{"compound": "CsCd2I5", "space_group": "#11", "method": "G₀W₀@r2SCAN (with r2SCAN's spin-orbit coupling added)", "theoretical lowest direct energy gap at the G0W0 level including spin–orbit interaction [eV]": 3.87, "theoretical energy of the minimum direct gap above Eg in G₀W₀ with SO coupling [eV]": 0.00}
{"compound": "RbMnIO6", "space_group": "#149", "method": "r2SCAN+U", "formation energy from the elements [eV per atom]": -1.25}
{"compound": "Gd3SbO3(10-2) surface", "space_group": "#12", "method": "r2SCAN", "surface energy [J m⁻²]": 0.85}
{"compound": "Ni2ZnSi2", "space_group": "#164", "method": "r2SCAN, for the best-conducting or the mean polarisation", "remark": "above a zero of ε1 at 1.24 eV that is too damped to count", "first plasmon energy Ep (best-conducting or mean polarisation) [eV]": 18.80}
{"compound": "BaSiP2", "space_group": "#122", "method": "r2SCAN", "modulus of rigidity (G) [GPa]": 32, "E-modulus [GPa]": 80}
{"compound": "terbium orthoferrite", "space_group": "#148", "method": "r2SCAN+U", "remark": "4f levels left out", "theoretical min. direct gap [eV]": 2.98}
{"compound": "Sc2SiTe", "space_group": "#194", "method": "r2SCAN", "average volume per atom [Å³/atom]": 23.2}
{"compound": "Na2ZrN2", "space_group": "#164", "method": "rev-vdW-DF2", "crystal density [g/cc]": 3.22, "ΔE vs. competing phases [meV/atom]": 138, "DOS(EF) [per eV per atom]": 0.24}